crystal & symmetry & case & method & remark & result \\
\hline
Cl-covered Mo(100) at a coverage of 10.1 Cl atoms/nm², starting from the clean surface & - & removal of one surface atom as MoCl4(g), 0.79 nm² cell & r²SCAN+rVV10 & not checked against measurements; an upper bound; r2SCAN+rVV10's magnetism here may be an artefact & E$_{rem}$, lowest value among the sites found, any ligands sourced from the surface 6.67 eV \\
PO⁻ + F dissociation channel of electron attachment to an isolated POF molecule & - & - & PBE0-D3(BJ)//ωB97X-D3(BJ) & not checked against measurements & thermochemical threshold E$_{th}$(0 K) 4.24 eV \\
amorphous multicomponent oxide with In, Ga and Zn cations in a mole ratio of 10:1:1 & - & In atom (bonded to 5 O; 3.88 Å from the defect) at an O vacancy (charge 0; the missing O was bonded to 3 In; nearest metals In at 1.3 Å, In at 1.9 Å, In at 2.5 Å, In at 3.6 Å and In at 3.6 Å) & LAK on r²SCAN geometries & such values missed their lab check, which had only other elements; a learned potential made the glass; includes a lasting rearrangement of the glass & ¹¹⁵In NMR quadrupolar coupling parameter C_Q 135 MHz \\
pair of neutral B and Xe atoms in vacuum & - & lowest electronic state found, head-on collision, by centre-of-mass energy & scalar-relativistic CCSD(T) & not checked against measurements; less sure, as one determinant describes the pair poorly & apsis of the collision at 300 eV 0.639 angstrom \\
O_i in a-In-Ga-O (In:Ga = 3:1) & - & at a site where it rests at charge 0 as a peroxide ion, with O bonded to In at 2.13 Å, In at 2.32 Å, In at 2.38 Å, and O bonded to In at 2.14 Å, In at 2.15 Å, Fermi level at the conduction band minimum, against ½O2 & HISS & a learned potential made the glass; not checked against measurements, and a related check on crystals missed; one site in one model; includes a lasting rearrangement of the glass & charged-state formation energy (q = -2) -1.67 eV \\
Ru(0001)-supported Zn6 cluster & - & lowest form found, unreacted with the surface & r²SCAN+rVV10 & this method missed its lab check; a larger cell may hold a lower, longer shape & E/atom above the bulk metal -0.54 eV; cluster binding energy per atom with respect to atoms in vacuum (> 0 if bound) 2.23 eV; energy to split into supported clusters of 4 and 2 atoms 0.66 eV; energy to split into supported clusters of 3 and 3 atoms 0.59 eV \\
non-crystalline Ga-Zn oxide of metal composition Ga:Zn = 1:5 & - & Zn atom (bonded to 4 O; 3.33 Å from the defect) at an O vacancy holding two H (charge 0; as two H on metals; the missing O was bonded to 4 Zn; nearest metals Zn at 1.7 Å, Zn at 1.8 Å, Zn at 2.8 Å, Zn at 2.9 Å and Zn at 3.7 Å) & r²SCAN & not checked against measurements; a learned potential made the glass; with the core hole its sign may differ & initial-state chemical shift of the Zn 1s binding energy from its mean in the defect-free film -0.14 eV; ΔE$_{B}$(Zn 1s, initial state) with respect to the same site in the defect-free cell -0.38 eV \\
HfO$_{2}$ (hafnium oxide) & P2$_{1}$/c & baddeleyite structure, axes a < b < c, β = 100°, in compression along [001], other stresses relaxed & PBEsol & the structure may change to another form before the highest stress; past the first instability in r2SCAN & compressive Cauchy stress at a compressive strain of 28% 78.0 GPa; compressive Cauchy stress at a compressive strain of 30% 85.0 GPa \\
initially clean, siloxane-capped alpha-quartz SiO$_{2}$(0001) after adsorption of 7.0 × 10¹⁴ HCl molecules/cm² & - & 1.44 nm² cell & r²SCAN+rVV10 & a rebuilt layer, which a real surface needn't reach & shift of the vacuum level from the unmodified surface, relative to the potential deep in the slab -0.55 eV \\
bare InP(110) surface & - & reaction Ga(C2H5)3(g) → Ga(C2H5)2* + C2H5* (dissociative adsorption; Ga(C2H5)2 goes to the P atom and C2H5 to the In atom) at two top atoms that surface each other across a trough (bare In and bare P), 1.47 nm² cell & HSE06-D3(BJ)//r²SCAN+rVV10 & r2SCAN+rVV10 missed its lab check on barriers & activation barrier from the adsorbed state 0.21 eV; TS energy vs. separated reactants -1.52 eV; activation energy of the reverse reaction 0.06 eV \\
N on O's site in amorphous InGaZnO4 & - & at an O site originally bonded to Ga at 1.84 Å, Ga at 1.88 Å, Zn at 2.03 Å & HSE06 & a learned potential made the glass; not checked against measurements, and a related check on crystals missed; a single hole may be bound too weakly; one site in one model & effective U of the defect -0.07 eV \\
one Sb atom on a free-standing 1H-WS$_{2}$ sheet with an isolated W vacancy & - & - & r²SCAN+rVV10 & not checked against measurements; a trap on the path costs more to leave; assumes that the spin changes freely; leaving the opening costs more & cross-layer diffusion barrier starting at the landing site 1.50 eV \\